HfTiSi₂O₈ [No. 71] / DFT-PBE / energy of mixing from TiSiO4 and HfSiO4 in the Cmmm structure: 6.973 meV/atom